calcium aluminum arsenide (CaAlAs) (space group I4/mmm) / optB86b-vdW / lowest ω_opt(Γ) (< 0 if imaginary) 60.11 cm⁻¹
defect chalcopyrite MnGa2S4 / HSE06 / lowest ω_opt(Γ) (< 0 if imaginary) 105.3 cm⁻¹
Si4GeSn3 (space group Cm), uniaxial [100] strain of -3%, laterally clamped / SevenNet-l3i5 (machine-learned potential) / lowest ω_opt(Γ) (< 0 if imaginary) 70.55 cm⁻¹
Ti4RuPd intermetallic (space group P4/mmm), biaxially strained by -2% in the (001) plane / HSE06 / lowest ω_opt(Γ) (< 0 if imaginary) 105.1 cm⁻¹